Ca2ZrTiO6 [Amm2] / SevenNet-l3i5+D3(BJ) (machine-learned potential) / formation enthalpy -3.16 eV/atom
LaYB8C4 [I4/mmm, No. 139] / LDA / formation enthalpy 0.07 eV/atom
In2AlPSb2 [P3m1, No. 156] / PBEsol+D3(BJ) / formation enthalpy -0.02 eV/atom
CoPtB [Ima2] / PBE (remark: doubtful: it includes the strain energy of another functional's geometry) / formation enthalpy -0.04 eV/atom
Pb2HfRuO6 [P4/mmm, No. 123] / PBEsol (remark: doubtful) / formation enthalpy -1.74 eV/atom
Pb2HfSnO6 [P4mm] / LDA (remark: doubtful: it includes the strain energy of another functional's geometry) / formation enthalpy -2.29 eV/atom
Zr3GeSn2 [Cm, No. 8] / LDA / formation enthalpy -0.52 eV/atom
Mo6C5 [C2/m, No. 12] / LDA (remark: doubtful: it includes the strain energy of another functional's geometry) / formation enthalpy -0.02 eV/atom
SrTi2SnO6 [R32] / r2SCAN (remark: doubtful: it includes the strain energy of another functional's geometry) / formation enthalpy -2.91 eV/atom
Ga4AsSb3 [Cmmm] / r2SCAN / formation enthalpy 0.25 eV/atom
ordered Mg0.5Zn0.5O [P3m1, No. 156], P3m1 configuration, 17% heteroatomic pairs / PBE / formation enthalpy -2.05 eV/atom
CoIrCuAl [I-4m2, No. 119] / PBEsol / formation enthalpy -0.19 eV/atom
ordered Mg0.5Zn0.5Te [R3m, No. 160] / PBEsol / formation enthalpy -0.59 eV/atom
anticotunnite Na2S / r2SCAN (remark: doubtful: it includes the strain energy of another functional's geometry) / formation enthalpy -1.25 eV/atom; vs measured: Na2S (cubic, Fm-3m): formation enthalpy -372 kJ/mol, or -1.29 eV/atom (298 K)
ZrSi3O8 [C2, No. 5] / MACE-MPA-0 (machine-learned potential) / formation enthalpy -3.00 eV/atom
PbGeNAs [P3m1, No. 156] / LDA / formation enthalpy 0.04 eV/atom